First-principles data

## PuIn (space group P4/mmm, no. 123)
r²SCAN results
net spin moment: 0.00 μB/atom

## Hf5FeCo4 (space group P4/mmm)
r²SCAN results
net spin moment: 0.41 μB/atom

## TiMnRu2 (space group P4/mmm, no. 123)
r²SCAN results
net spin moment: 0.00 μB/atom

## Co5Ni7 (space group Cmmm, no. 65)
r²SCAN results
net spin moment: 1.19 μB/atom